## AlGaScN3 [P3m1]
PET-MAD-S 1.6 (machine-learned potential) results
elastic stiffness c44: 124.2 GPa